Computed values

With DFT-r2SCAN, we obtain for orthorhombic tin carbide (Sn5C) [Pmma, #51] an E_f of 0.08 eV/atom.

Calculations on monoclinic zirconium selenide (Zr2Se5) [P2_1/m, #11] with r2SCAN+rVV10 yield an E_f of -1.38 eV/atom.

With DFT-r2SCAN, we obtain for orthorhombic chromium gallium silicide (Cr2Ga3Si) [Fmmm, #69] an E_f of 0.02 eV/atom.

With r2SCAN+rVV10, we obtain for triclinic PO (phosphorus monoxide) [P-1, #2] an E_f of -1.48 eV/atom.

Calculations on orthorhombic lead rhenium oxide (Pb2ReO4) [Pbam, #55] with DFT-r2SCAN yield an E_f of -1.40 eV/atom.

Calculations on tetragonal FeLa2N3SiTi [P4/nmm, #129] (spin-unpolarized) with DFT-r2SCAN yield an E_f of -1.31 eV/atom.

With DFT-r2SCAN, we obtain for monoclinic lithium ruthenium vanadium oxide (Li2RuVO6) [Pc, #7] an E_f of -1.98 eV/atom.

With r2SCAN+rVV10, we obtain for rhombohedral vanadium platinum antimonide (VPt2Sb3) [R-3, #148] an E_f of -0.21 eV/atom.

Calculations on orthorhombic iron cobalt germanide (FeCoGe2) [Cmmm, #65] with DFT-r2SCAN yield an E_f of 0.01 eV/atom.

With r2SCAN+rVV10, we obtain for triclinic Au5S4Sb [P1, #1] an E_f of -0.09 eV/atom.

Calculations on AlTiTaN4 [I-4m2] with DFT-r2SCAN yield an E_f of -1.19 eV/atom.

With DFT-r2SCAN, we obtain for orthorhombic manganese zinc germanide (Mn3Zn2Ge5) [P2_12_12_1, #19] an E_f of 0.11 eV/atom.